Computed values

Task: estimate the rev-vdW-DF2 result for AlH(CH3O) at Al-terminated ZrAl3(110) (D0₂₃ phase).
Answer: shortest Al–Zr bond length between adsorbate and surface 2.80 angstrom, nearest-neighbor distance from adsorbate Al to surface Al 2.86 angstrom, shortest O–Al bond length between adsorbate and surface 1.88 angstrom, adsorbate C–H bond length 1.10 angstrom, adsorbate Al–O bond length 1.86 angstrom and adsorbate C–O bond length 1.44 angstrom